r²SCAN+U shifted to the HSE06 gap gives RbPb2MoF8 (P2/m, No. 10) a refractive index at 589 nm in a direction 34° from the a axis of 1.74, an index of refraction at 589 nm for light polarized 41° from the c-axis of 1.78 and a refractive index nb at 589 nm of 1.78.